Calculated properties

- Mo(110), with half a layer of O in threefold hollows (2×1), Ru atom (bonded to 7 C) of intact adsorbed tricarbonyl(1,3-cyclohexadiene)ruthenium, coverage 0.89 per nm²: r²SCAN ΔSCF on r²SCAN+rVV10 geometries (remark: not checked against measurements; a bond of the surface opens; less sure for a transition metal in a compound) initial-state part of the Ru 3d5/2 shift (relative to Ru bonded to 7 C in gaseous Ru(chd)(CO)3, after adding the adsorbate-free surface's work function) 0.81 eV